DFT results

[GFN1-xTB (tight binding)] 4H-SiC, uniaxial strain ∥ [1-100]: +0.8%: strain energy = 0.788 meV/atom, stress along the uniaxial loading direction (positive for tension) = 2.795 GPa
[PBE+D3(BJ)] monoclinic HfZrCl8 (space group P2, monoclinic), +1.5% (001) biaxial strain: first-shell Cl bond distance (max.) = 2.682 Å, strain perpendicular to the (001) plane = -0.553 %
[DFT (r2SCAN)] cubic Ta2MoCd (space group Fm-3m, cubic): D(EF) = 0.187 states/eV per atom, mean Fermi velocity ⟨vF⟩ = 2.508 10⁵ m/s
[DFT (PBEsol)] trigonal YInN2 (space group P-3m1, trigonal), keeping the YScN2 lattice: calculated band gap = 0.62 eV